Computed values

compound, system, theory, remark, number of conduction electrons per impurity atom
"Si-doped γ-InSe (space group R3m), 3.12% Si on the In sublattice, 5.3×10²⁰ cm⁻³", "bulk layered crystal, periodic array of neutral dopants, site beside 3 Se and 1 In (in its layer's upper half, along z), at the undoped r2SCAN+rVV10 lattice, site symmetry 3m, no spin-orbit coupling", TASK on r2SCAN+rVV10 geometries, "not checked against measurements; another form is close in energy, and other methods may prefer it", 1